Calculated properties

TlScS2 in R-3m; DFT (r2SCAN); atomic volume 23.3 Å³/atom